Simulation summary

[vdW-DF-cx] Bi2Sb2SeTe5 (Pm, no. 6), 2D slab, number of layers: 2 (remark: doubtful): ionization potential (IP) = 5.16 eV
[PBEsol] GeBiSbTe4, 2D slab: ionization potential (IP) = 5.10 eV
[PW91] cubic SrF2(1 1 1), 10.0 Å thick film: ionization potential (IP) = 7.26 eV [measured: SrF2 (Fm-3m): ionisation energy 10.96 eV (printed as work function, Fermi energy plus half the gap)]
[PBEsol] ZrPtGe(1 1 0) (F-43m, no. 216), 4.3 Å thick film: ionization potential (IP) = 4.08 eV
[r2SCAN+rVV10] WMoS4 (Pmmn, no. 59), 2D slab, 1 ML: ionization potential (IP) = 6.06 eV
[PBEsol] ZrNF(0 0 1) (P2_1/c, no. 14), 10.6 Å thick film: ionization potential (IP) = 3.03 eV
[r2SCAN] zircon LuVO4(1 1 0), 10.0 Å thick film: ionization potential (IP) = 7.93 eV
[PBE+D3(BJ)] rock-salt BaS (Fm-3m), (110) surface, 15.7 Å film: ionization potential (IP) = 3.79 eV [measured: BaS (cubic, Fm-3m): ionisation energy 4.9 eV (298 K, photoelectric threshold)]
[PBE+D3(BJ)] Rb2S3 (Cmc21), (100) surface, 3.8 Å film: ionization potential (IP) = 4.02 eV
[PBEsol] SnSi2(1 0 1) (I4_1/amd, no. 141), 8.0 Å thick hydrogen-passivated film: ionization potential (IP) = 4.44 eV
[r2SCAN] moganite (SiO2) (C2/c, no. 15), (0 0 1) surface, 3.4 Å thick film: ionization potential (IP) = 8.77 eV [measured: SiO2 (amorphous): ionisation energy 9.4 eV]
[LDA] MgO, (110) film, about 8 Å thick: ionization potential (IP) = 5.76 eV
[r2SCAN+D3(BJ)] 3C-SiC(1 1 0) (F-43m, no. 216), 9.2 Å thick hydrogen-passivated film: ionization potential (IP) = 5.32 eV
[r2SCAN] hexagonal Na3Bi (P63/mmc), (0001) surface, 19.2 Å film: ionization potential (IP) = 2.88 eV
[PW91] Sn2Ge2SSe3 (Pm), sheet, 2 layers (remark: doubtful): ionization potential (IP) = 3.46 eV
[r2SCAN+rVV10] MgCdS2(11-20) (P3m1, no. 156), 8.1 Å thick film: ionization potential (IP) = 6.61 eV